Computed values

## interstitial H at the metastable form of the coincidence interface of Al-terminated θ-CuAl2(001) with N-terminated WC-type TaN(0001), 1 solute per 1.08 nm², 3:15 surface unit cell match, twist angle 15°, TaN strain 0.1% and -3.7%
r²SCAN results
remark: not checked against measurements; an idealized interface, with no sites tried inside the TaN; the clean interface may be only metastable; a lower structure may exist; the fracture surfaces are metastable; the conductor would break within itself first
E$_{FS}$^seg, bulk CuAl$_{2}$ interstitial site to CuAl$_{2}$ fracture surface (negative if bound): -0.58 eV

## interstitial B at the coincidence interface of Al-terminated θ-CuAl2(001) with O-terminated α-quartz SiO2(0001), 1 solute per 1.08 nm², 3:5 surface unit cell match, twist angle 15°, SiO$_{2}$ strain 3.5% and -0.4%
r²SCAN results
remark: not checked against measurements; an idealized interface, with no sites tried inside the SiO2; the partner has distorted; the conductor would break within itself first; the fracture surfaces are metastable; the bare oxygen-rich face may have a lower form
E$_{FS}$^seg, bulk CuAl$_{2}$ interstitial site to CuAl$_{2}$ fracture surface (negative if bound): -0.12 eV

## interstitial C at the coincidence interface of Al-terminated θ-CuAl2(001) with two sheets of graphene, one solute atom per 1.08 nm², matched at 3:20 surface cells, rotated by 15°, graphene strained by 3.5% and -0.4%
r2SCAN+rVV10 results
remark: not checked against measurements; an idealized interface, with no sites tried inside the graphene; may not be fully relaxed
E$_{FS}$^seg, bulk CuAl$_{2}$ interstitial site to CuAl$_{2}$ fracture surface (negative if bound): 0.00 eV

## interstitial F at the coincidence interface of Al-terminated θ-CuAl2(001) with TiN(001), one solute atom per 0.72 nm², matched at 1:4 surface cells, rotated by 0°, TiN strained by 0.3% and 0.3%
r²SCAN results
remark: not checked against measurements; an idealized interface, with no sites tried inside the TiN
ΔE$_{FS}$ of an interstitial solute, bulk CuAl$_{2}$ site to TiN fracture surface (negative if bound): -1.38 eV